| formula | case | functional | remark | result |
|---|---|---|---|---|
| InGaZnO4 (amorphous) | In atom (bonded to 6 O; 3.71 Å from the defect) at interstitial H (charge +1; as a hydroxyl; nearest metals In at 2.5 Å, In at 2.7 Å, Ga at 2.7 Å, Ga at 2.9 Å and In at 3.1 Å) | r2SCAN | such values missed their lab check, which had only other elements; a learned potential made the glass | ¹¹⁵In quadrupole coupling C_Q (eQV_zz/h) 216 MHz; η (EFG) 0.84 |
| Hf(NEt2)4 adsorbed on dried amorphous SiO2, with strained, exposed Si and 1.4 free OH per nm² | adsorbed without dissociation, 0.34/nm² | HSE06-D3//r2SCAN+rVV10 | the same calculation in r2SCAN+rVV10 missed its lab check; one small patch, and a learned potential made the glass; the surface is metastable, as it has a lower form; at best metastable, as a reacted form is lower in r2SCAN+rVV10 | adsorption energy, defined as E(adsorbate/surface) − E(surface) − E(free adsorbate) -1.61 eV |